{"formula": "Ir-Mn compound IrMn", "sg": "P4/mmm", "case": "+2.4% shear strain between [110] and [001]", "xc": "DFT-HSE06", "calculated E_gap [eV]": 0.0}
{"formula": "La-Co-Ag compound La2CoAg", "sg": "P2_1/m", "case": "+1.5% uniaxial strain along [010], other dimensions held", "xc": "DFT-r2SCAN", "calculated E_gap [eV]": 0.0}
{"formula": "Fe4Co3PtB4", "sg": "Amm2", "xc": "DFT-r2SCAN", "calculated E_gap [eV]": 0.0}
{"formula": "MnWB", "sg": "P4/mbm", "xc": "DFT-HSE06", "calculated E_gap [eV]": 0.0}